First-principles data

amorphous In-Ga-Zn oxide (In:Ga:Zn = 4:1:1), O atom (of those within 4 Å) whose 1s level changes most at an O vacancy (charge 0) by r2SCAN with half a core hole (remark: such values missed their lab check; a learned potential made the glass; some sites may ionize in a larger cell; some sites aren't minima in HSE06; some sites include a lasting rearrangement of the glass) => O K-edge absorption centroid shift relative to the same atom without the defect, averaged over 12 sites -0.20 eV, first-moment (centroid) shift ΔE of the O K-edge absorption versus the same atom in the defect-free host, lowest of 12 sites -0.47 eV, O K-edge XANES centroid shift vs. the same atom without the defect (max of 12 sites) 0.07 eV, standard deviation (1σ) of the O K-edge absorption centroid shift over 12 sites 0.20 eV
amorphous InGaZnO4 of low density (4.75 g/cm³), O atom (of those within 4 Å) whose 1s level changes most at an O vacancy (charge 0) by LAK with a full core hole on r2SCAN geometries (remark: such values missed their lab check; a learned potential made the glass; some sites aren't minima in HSE06; some sites include a lasting rearrangement of the glass) => O K-edge absorption centroid shift relative to the same atom without the defect, averaged over 15 sites 0.02 eV, first-moment (centroid) shift ΔE of the O K-edge absorption versus the same atom in the defect-free host, lowest of 15 sites -0.27 eV, O K-edge XANES centroid shift vs. the same atom without the defect (max of 15 sites) 0.38 eV, standard deviation (1σ) of the O K-edge absorption centroid shift over 15 sites 0.18 eV, O K-edge absorption centroid shift relative to the same atom without the defect, averaged over the 3 sites coordinated by 2 In and 1 Ga 0.09 eV, shift of the centroid of the O K-edge absorption (relative to the same atom without the defect, mean over the 4 sites where it's bonded to 1 In, 1 Ga and 1 Zn) -0.09 eV